Q: What does RPBE on rescaled r²SCAN geometries give for iodine trapped by the titanium vacancy in cubic TiN (titanium mononitride) (Fm-3m) (I with 6 N and 4 Ti neighbors) (remark: not checked against measurements; the small cell strains the interstitial, raising its energy)?
A: The binding energy of interstitial I to the vacancy (positive if they attract, without zero-point energy) is 4.32 eV and the binding energy of interstitial I to the vacancy (positive if they attract, with zero-point energy from r2SCAN) is 4.33 eV.